Calculated properties

Crystal  Symmetry  Theory  Highest spin moment of any atom [Bohr magnetons]
tetragonal Ti2Mn2CdGe7  I-4m2  DFT-PBE  3.210
Rb2AgMn3F12  R-3m  PBE+U  3.860